DFT results

| Formula | Symmetry | System | Method | Result |
|---|---|---|---|---|
| NbV₃O₈ | P2/m, no. 10 | - | PBEsol | ⟨d⟩ from the Nb site to its 6 NNs 1.979 Å |
| Cu4FeAl5 | P4/mmm | - | r2SCAN | calculated bandgap energy 0.00 eV |
| Ag₂ZnSiS₂Te₂ | C2, no. 5 | - | PET-MAD-S 1.6 (machine-learned potential) | lowest optical phonon frequency at Γ (imaginary shown as negative) 42.59 cm-1 |
| NbPd₂ | Immm, no. 71 | +2.4% biaxial strain in the (001) plane | r2SCAN | largest Nb–ligand distance in the first coordination shell 2.899 Å; εzz (z normal to the (001) plane) -1.744 % |